Simulation summary

Compound; Space group; Method; Bulk elastic modulus [GPa]
rhombohedral Cd₇ZnS₇Se; R3m; SevenNet-l3i5 (machine-learned potential); 54